Within r2SCAN, F_N (next to 6 Hf) in trigonal ordered Hf1.5Zr0.5N (space group P-3m1, no. 164) (1-in-12 replacement) (remark: doubtful) is found to have a substitutional energy of 0.5 eV. Within r2SCAN, Ge_C in hexagonal Ti3AlC2 (space group P63/mmc, no. 194) (1-in-16 replacement) is found to have a substitutional energy of 4.2 eV.